Computed values

C_i at the tetragonal MoSi2(110)/N-terminated WC-type TaN(0001) coincidence-lattice interface, one solute atom per 0.71 nm², matched at 4:9 surface cells, rotated by 0.1°, TaN strained by 2.8% and 2.5%
functional: DFT-PBEsol
remark: the same calculation in r2SCAN missed its lab check; an idealized interface, with no sites tried inside the TaN; the fracture surfaces are metastable
Rice-Wang change in the work of separation per solute atom (negative if embrittling) (solute on the MoSi2 fracture surface): -0.92 eV

interstitial C at the B20 CoSi(001)/N-terminated TiN(111) interface, one solute atom per 1.15 nm², matched at 6:15 surface cells, rotated by 0°, TiN strained by 1.5% and -2.4%
functional: RPBE
remark: the same calculation in r2SCAN missed its lab check; an idealized interface, with no sites tried inside the TiN; the host has moments that may be an artifact; the interface was relaxed in a higher electronic state
Rice-Wang change in the work of separation per solute atom (negative if embrittling) (solute on the CoSi fracture surface): 1.24 eV

B substituting for Si at the Σ3 (111)[1-10] symmetric tilt boundary in fluorite NiSi2, one solute atom per 0.88 nm²
functional: DFT-PBEsol
remark: not checked against measurements
Rice-Wang change in the work of separation per solute atom (negative if embrittling) (solute left where the cleavage finds it): -0.04 eV

V at the coincidence interface of Cu(111) with N-terminated TiN(111), one solute atom per 0.66 nm², matched at 4:3 surface cells, rotated by 30°, TiN strained by -2.4% and -2.4%
functional: DFT-r2SCAN
remark: this method missed its lab check; an idealized interface, with no sites tried inside the TiN; the two sides sheared, so it depends on the coverage
Rice-Wang change in the work of separation per solute atom (negative if embrittling) (solute on the Cu fracture surface): 2.06 eV
change in the work of separation per area (solute on the Cu fracture surface): 0.50 J/m²

fcc Cu Σ13 (431)[-111] symmetric tilt grain boundary containing Bi, one solute atom per 0.98 nm²
functional: DFT-r2SCAN
remark: only its sign was checked against measurements
Rice-Wang change in the work of separation per solute atom (negative if embrittling) (solute left where the cleavage finds it): -1.16 eV
change in the work of separation per area (solute left where the cleavage finds it): -0.19 J/m²

P_Ir at the IrAl(110)/α-quartz SiO2(0001) coincidence interface with O-terminated SiO2, one solute atom per 1.27 nm², matched at 10:6 surface cells, rotated by 0°, SiO2 strained by 1.4% and -0.6%
functional: DFT-r2SCAN
remark: this method missed its lab check; an idealized interface, with no sites tried inside the SiO2; the partner has distorted; the host has moments that may be an artifact; the fracture surfaces are metastable; a lower, rearranged form isn't counted; the conductor would break within itself first; the bare oxygen-rich face may have a lower form
Rice-Wang change in the work of separation per solute atom (negative if embrittling) (solute on the IrAl fracture surface): 0.17 eV
change in the work of separation per area (solute on the IrAl fracture surface): 0.02 J/m²

Nb at the Ru(0001)/Ta-terminated WC-type TaN(0001) coincidence interface, one solute atom per 1.01 nm², matched at 16:13 surface cells, rotated by 13.9°, TaN strained by 2.2% and 2.2%
functional: RPBE
remark: the same calculation in r2SCAN missed its lab check; an idealized interface, with no sites tried inside the TaN; the conductor would break within itself first
Rice-Wang change in the work of separation per solute atom (negative if embrittling) (solute on the Ru fracture surface): -0.25 eV

Ta substituting for Al at the Σ5 (310)[001] symmetric tilt grain boundary in L12 Al3Sc, one solute atom per 1.06 nm²
functional: DFT-PBEsol
remark: not checked against measurements
Rice-Wang change in the work of separation per solute atom (negative if embrittling) (solute left where the cleavage finds it): 1.02 eV

In segregated to the coincidence interface between Mo(110) and Si-terminated 3C-SiC(111), one solute atom per 0.84 nm², matched at 6:5 surface cells, rotated by 19.5°, SiC strained by 2.3% and 0.2%
functional: RPBE
remark: the same calculation in r2SCAN missed its lab check; an idealized interface, with no sites tried inside the SiC
Rice-Wang change in the work of separation per solute atom (negative if embrittling) (solute on the Mo fracture surface): -2.23 eV

Cu substituting for Ru at the Σ5 (210)[001] symmetric tilt grain boundary in CsCl-type RuAl, one solute atom per 1.19 nm²
functional: RPBE
remark: not checked against measurements
Rice-Wang change in the work of separation per solute atom (negative if embrittling) (solute left where the cleavage finds it): -0.11 eV

Mn at the coincidence interface of Ir(111) with O-terminated α-quartz SiO2(0001), one solute atom per 0.83 nm², matched at 13:4 surface cells, rotated by 13.9°, SiO2 strained by -0.4% and -0.4%
functional: RPBE
remark: the same calculation in r2SCAN missed its lab check; an idealized interface, with no sites tried inside the SiO2; the partner has distorted; the fracture surfaces are metastable; the bare oxygen-rich face may have a lower form
Rice-Wang change in the work of separation per solute atom (negative if embrittling) (solute on the Ir fracture surface): 0.88 eV

Al on the Si site at the tetragonal MoSi2(110)/O-terminated α-quartz SiO2(0001) coincidence interface, one solute atom per 1.59 nm², matched at 9:7 surface cells, rotated by 19°, SiO2 strained by 4.4% and 4%
functional: DFT-r2SCAN
remark: this method missed its lab check; an idealized interface, with no sites tried inside the SiO2; the partner has distorted; the conductor would break within itself first; the fracture surfaces are metastable; the bare oxygen-rich face may have a lower form
Rice-Wang change in the work of separation per solute atom (negative if embrittling) (solute on the MoSi2 fracture surface): 0.62 eV
change in the work of separation per area (solute on the MoSi2 fracture surface): 0.06 J/m²

Cu-for-W substitution at the CSL interface of tetragonal WSi2(110) and WC-type TaN(0001) (Ta-terminated), one solute atom per 0.71 nm², matched at 4:9 surface cells, rotated by 0.2°, TaN strained by 3.1% and 2.3%
functional: DFT-r2SCAN
remark: this method missed its lab check; an idealized interface, with no sites tried inside the TaN; the host has moments that may be an artifact; the conductor would break within itself first
Rice-Wang change in the work of separation per solute atom (negative if embrittling) (solute on the TaN fracture surface): 0.37 eV
change in the work of separation per area (solute on the TaN fracture surface): 0.08 J/m²

boron at the coincidence-lattice interface between Ir(111) and the N-terminated (000-1) face of wurtzite-structure AlN, one solute atom per 0.77 nm², matched at 4:3 surface cells, rotated by 30°, AlN strained by 1% and 1%
functional: RPBE
remark: the same calculation in r2SCAN missed its lab check; an idealized interface, with no sites tried inside the AlN; the fracture surfaces are metastable; includes a transfer of charge that parted faces wouldn't have
Rice-Wang change in the work of separation per solute atom (negative if embrittling) (solute on the AlN fracture surface): -2.84 eV

Mn in place of Al at the Al3Sc(111)/2L graphene coincidence interface, one solute atom per 0.87 nm², matched at 3:16 surface cells, rotated by 30°, graphene strained by 1.8% and 1.8%
functional: rev-vdW-DF2
remark: the same calculation in r2SCAN missed its lab check; an idealized interface, with no sites tried inside the graphene
Rice-Wang change in the work of separation per solute atom (negative if embrittling) (solute on the Al3Sc fracture surface): 0.03 eV

As substituting for Si at the (114)[1-10] symmetric tilt grain boundary in C11b WSi2, one solute atom per 0.82 nm²
functional: RPBE
remark: not checked against measurements
Rice-Wang change in the work of separation per solute atom (negative if embrittling) (solute left where the cleavage finds it): -0.44 eV

argon segregated at the Mo(001)∥TiN(001) coincidence interface, one solute atom per 0.79 nm², matched at 8:9 surface cells, rotated by 45°, TiN strained by -0.7% and -0.7%
functional: DFT-r2SCAN
remark: this method missed its lab check; an idealized interface, with no sites tried inside the TiN; a lower, rearranged form isn't counted
Rice-Wang change in the work of separation per solute atom (negative if embrittling) (solute on the Mo fracture surface): -4.79 eV
change in the work of separation per area (solute on the Mo fracture surface): -0.97 J/m²

Cr at the coincidence interface of Mo(110) with β-Si3N4(0001), one solute atom per 1.05 nm², matched at 15:2 surface cells, rotated by 19.5°, Si3N4 strained by 3.6% and 1.5%
functional: RPBE
remark: the same calculation in r2SCAN missed its lab check; an idealized interface, with no sites tried inside the Si3N4; the fracture surfaces are metastable
Rice-Wang change in the work of separation per solute atom (negative if embrittling) (solute on the Mo fracture surface): 0.35 eV

Cu at the Ir(111)/Ti(0001) coincidence interface, one solute atom per 1.02 nm², matched at 16:13 surface cells, rotated by 13.9°, Ti strained by 2.7% and 2.7%
functional: RPBE
remark: the same calculation in r2SCAN missed its lab check; an idealized interface, with no sites tried inside the Ti; the interface's composition is only metastable; a lower structure may exist; the conductor would break within itself first
Rice-Wang change in the work of separation per solute atom (negative if embrittling) (solute on the Ir fracture surface): -0.16 eV

interfacial Mn in the Cu(111)/TaN(111) coincidence cell (rocksalt TaN terminated by Ta), one solute atom per 0.72 nm², matched at 13:9 surface cells, rotated by 13.9°, TaN strained by -2.3% and -2.3%
functional: DFT-r2SCAN
remark: this method missed its lab check; an idealized interface, with no sites tried inside the TaN; the partner has distorted; the conductor would break within itself first
Rice-Wang change in the work of separation per solute atom (negative if embrittling) (solute on the TaN fracture surface): 0.00 eV
change in the work of separation per area (solute on the TaN fracture surface): 0.00 J/m²

Co at the Σ3 symmetric tilt boundary with (111) boundary plane and [1-10] tilt axis in fcc Ir, one solute atom per 0.77 nm²
functional: DFT-PBEsol
remark: only its sign in r2SCAN was checked against measurements
Rice-Wang change in the work of separation per solute atom (negative if embrittling) (solute at its most stable site on either fracture surface): -0.04 eV

interfacial Zn in the Rh(111)/SiO2(0001) coincidence interface (crystalline SiO2, α-quartz structure, O-terminated), one solute atom per 0.81 nm², matched at 13:4 surface cells, rotated by 13.9°, SiO2 strained by -1.5% and -1.5%
functional: RPBE
remark: the same calculation in r2SCAN missed its lab check; an idealized interface, with no sites tried inside the SiO2; the fracture surfaces are metastable; the bare oxygen-rich face may have a lower form
Rice-Wang change in the work of separation per solute atom (negative if embrittling) (solute on the Rh fracture surface): -0.35 eV

Cl at the Ir/TaN coincidence phase boundary, (111) plane of Ir against the N-terminated (0001) plane of WC-type TaN, one solute atom per 1.02 nm², matched at 16:13 surface cells, rotated by 13.9°, TaN strained by 2.7% and 2.7%
functional: DFT-r2SCAN
remark: this method missed its lab check; an idealized interface, with no sites tried inside the TaN; the fracture surfaces are metastable; the host has moments that may be an artifact
Rice-Wang change in the work of separation per solute atom (negative if embrittling) (solute on the Ir fracture surface): -2.69 eV
change in the work of separation per area (solute on the Ir fracture surface): -0.42 J/m²

interfacial Mg in the Ru(0001)/N-TiN(111) coincidence interface (N-terminated TiN), one solute atom per 1.01 nm², matched at 16:13 surface cells, rotated by 13.9°, TiN strained by 0.3% and 0.3%
functional: RPBE
remark: the same calculation in r2SCAN missed its lab check; an idealized interface, with no sites tried inside the TiN
Rice-Wang change in the work of separation per solute atom (negative if embrittling) (solute on the Ru fracture surface): 0.47 eV